Simulation summary

Task: estimate the transition-state theory on r2SCAN+rVV10 result for the reaction Hf(NMe2)4 → HfC8H24N4(H)* (in which the surface's O-H bond parts, with what it took from the surface in brackets; Hf(NMe2)4 = tetrakis(dimethylamido)hafnium) at a full inhibitor layer of dichlorodimethylsilane (bound by SiMe2Cl2 + H* → SiC2H6Cl* + HCl; 3.3 per nm²), less one molecule per cell, on amorphous HfO$_{2}$ with 6.7 OH per 100 Å² of surface (1.19 nm² cell, gas at 10 Pa) (remark: not checked against measurements; one patch of a glass that a learned potential made; with estimated vibrations).
Answer: log10 of the pre-exponential factor for the reaction from the adsorbed state in s⁻¹ at 250 °C 9.9 and decadic logarithm of the rate coefficient in s⁻¹ for reaction out of the adsorbed state at 250 °C 2.6